Simulation summary

At the transition-state theory on rev-vdW-DF2//r2SCAN+rVV10 (no better than guessing on published processes) level, the initial uptake of dichlorobis(cyclopentadienyl)hafnium with no inhibitor on bare Cu(111) vs. AlN(0001) with every outermost Al atom capped, NH2:NH3 = 3:1 (precursor at 10 Pa) (remark: this method missed its lab check on sticking probabilities; first steps on ideal surfaces, not a film's selectivity; the limits are for a further step that takes 1 s or no time; this approach missed its lab check on selectivity; uptake on AlN may be too high; uptake on Cu(111) may be too high) shows a lower bound on the uptake rate on Cu(111) relative to that on AlN at 150 °C, as log10 of 10.6, a lower bound on the uptake rate on Cu(111) relative to that on AlN at 250 °C, as log10 of 6.8, a lower bound on the uptake rate on Cu(111) relative to that on AlN at 350 °C, as log10 of 5.4, an upper estimate of log10 of the uptake rate on Cu(111) relative to AlN at 150 °C of 17.5, an upper estimate of log10 of the uptake rate on Cu(111) relative to AlN at 250 °C of 13.8 and an upper estimate of log10 of the uptake rate on Cu(111) relative to AlN at 350 °C of 11.4.